transition-state theory on rev-vdW-DF2//r2SCAN+rVV10 (no better than guessing on published processes) gives the initial uptake of MoCl5 after the inhibitor (dimethylamino)trimethylsilane (100 Pa; a full layer wherever it stays) on bare Mo(110) versus bare amorphous HfO2 (precursor at 10 Pa) (remark: this method missed its lab check on sticking probabilities; first steps on ideal surfaces, not a film's selectivity; one patch of a glass that a learned potential made; this approach missed its lab check on selectivity; uptake on Mo(110) may be too high; uptake on bare HfO2 may be too high) a log10 of the uptake rate on Mo(110) over that on bare HfO2 (250 °C) of 0.0, a log10 of the uptake rate on Mo(110) over that on bare HfO2 (400 °C) of 0.0 and a log10 of the uptake rate on Mo(110) over that on bare HfO2 (550 °C) of 0.0.